crystal; space group; case; theory; remark; result
RbCaSbBr6; P312; -; LDA; doubtful: it relaxed to a cell whose proportions differ from the given one's by over 8%; hole effective mass (harmonic mean over directions) 2.307 m₀
CaK₂Se₂; No. 164; -; PBEsol; doubtful; hole effective mass (harmonic mean over directions) 2.316 m₀
C8H4P2; P21/c; -; r2SCAN+D3(BJ); doubtful: it relaxed to a cell whose proportions differ from the given one's by over 8%; hole effective mass (harmonic mean over directions) 1.576 m₀
C₂Cl₄N₃P; No. 63; pressure: 0.5 GPa; LDA; -; hole effective mass (harmonic mean over directions) 1.242 m₀
Pb₂CdSnS₄; No. 160; -; MS-B86bl; -; hole effective mass (harmonic mean over directions) 0.337 m₀
SrCd2F6; C2/m; -; PBEsol; doubtful; hole effective mass (harmonic mean over directions) 5.190 m₀
SiCl₂F₃I; No. 64; pressure: 2 GPa; rVV10; -; hole effective mass (harmonic mean over directions) 1.100 m₀
Ca₄Sn₃O₁₀; No. 139; -; PBEsol; -; hole effective mass (harmonic mean over directions) 1.145 m₀
ordered Cs₂AgAs₀.₅P₀.₅; No. 38; -; mTASK; -; hole effective mass (harmonic mean over directions) 1.621 m₀
C₃H₆MoN₂O₆; No. 11; -; r2SCAN+rVV10; doubtful: the result may have an error that comes from the set-up or the analysis; hole effective mass (harmonic mean over directions) 6.938 m₀
Cs₂SnH₅F; No. 107; -; SCAN; -; hole effective mass (harmonic mean over directions) 1.450 m₀
ordered Sn₀.₅Si₀.₅O₂; No. 149; ε_biax = -1.5% in the (0001) plane; SCAN+rVV10; doubtful: the cell's symmetry or starting geometry may have kept it from a lower structure; hole effective mass (harmonic mean over directions) 1.491 m₀
Hg₃Pb₂S₂Te₃; No. 8; -; WC; -; hole effective mass (harmonic mean over directions) 0.406 m₀
PbHfN2; P4/nmm; -; HLE17; -; hole effective mass (harmonic mean over directions) 0.365 m₀
Ag2SiSeTe2; Cmc21; -; TPSS; -; hole effective mass (harmonic mean over directions) 0.577 m₀
NaAu₃ZrTe₄; No. 44; -; r2SCAN; doubtful; hole effective mass (harmonic mean over directions) 0.515 m₀
In₂Al₅P₇; No. 160; -; r2SCAN; -; hole effective mass (harmonic mean over directions) 0.389 m₀
B6NP5; Pmm2; -3% biaxial strain in the (001) plane; GFN1-xTB (tight binding); -; "hole effective mass (harmonic mean over directions) 0.274 m₀; elastic strain energy 24.42 meV/atom; half-trace of the in-plane stress tensor (compression negative) -12.53 GPa"
Cu3AgAl4O8; R-3m; -; BLYP+D3(BJ); -; hole effective mass (harmonic mean over directions) 1.123 m₀
CdBiAsO₅; No. 2; ε_biax = -3% in the (001) plane; PBEsol; doubtful; hole effective mass (harmonic mean over directions) 1.809 m₀
LiBi4Nb3O14; C2/c; +3% shear strain between [001] and [010]; PBEsol; -; "hole effective mass (harmonic mean over directions) 1.209 m₀; elastic strain energy 2.127 meV/atom; tangential stress 1.690 GPa"
ordered MgGeTe₀.₇₅S₀.₂₅Se; No. 1; -; PBEsol; -; hole effective mass (harmonic mean over directions) 0.787 m₀
Li₂TaBiO₆; No. 146; -; mTASK; -; hole effective mass (harmonic mean over directions) 2.715 m₀
C₂H₅N₁₁O₂; No. 2; pressure: 3 GPa; rVV10; doubtful; hole effective mass (harmonic mean over directions) 8.461 m₀
NaBaHfNbO₆; No. 216; -; mBJ; doubtful; hole effective mass (harmonic mean over directions) 1.587 m₀
PoBiBr; No. 156; +1% uniaxial deformation along [112̄0]; r2SCAN+D3(BJ); -; "hole effective mass (harmonic mean over directions) 0.844 m₀; median optical transition energy 3.324 eV; elastic strain energy 0.401 meV/atom; uniaxial stress (tension positive) 0.388 GPa"
CaCdPH; P63mc; -1% biaxial strain in the (0001) plane; TASK; -; hole effective mass (harmonic mean over directions) 0.593 m₀
ordered AuCNSe₀.₅S₀.₅; No. 6; -; PBEsol; -; hole effective mass (harmonic mean over directions) 0.935 m₀
Rb₂TeCl₄Br₂; No. 139; -; PBEsol; -; hole effective mass (harmonic mean over directions) 1.260 m₀
Sr2SnPtO6; Fm-3m; -; r2SCAN; doubtful: the gap is so narrow that the bands may be inverted; hole effective mass (harmonic mean over directions) 1.610 m₀
C6H9N3O2; P21; -; LDA; -; hole effective mass (harmonic mean over directions) 3.266 m₀
AgCNS; No. 15; shear strain of +4.5% between the [100] and [010] directions; PBEsol; doubtful: it relaxed to a cell whose proportions differ from the given one's by over 8%; "hole effective mass (harmonic mean over directions) 1.067 m₀; elastic strain energy 1.838 meV/atom; tangential stress 0.751 GPa"